First-principles data

When the encounter complex of TiF4 and (CH3)2NNH2 in the gas-phase protolysis yielding Ti(CH3N(CH3)NH)F3 and HF (S = 0) is calculated with ωB97X-D3(BJ), the entropy at 298 K and 1 bar relative to the separated reactants is -165.2 J/(mol K) and the total Hirshfeld charge on the first reactant's atoms is -0.25 e.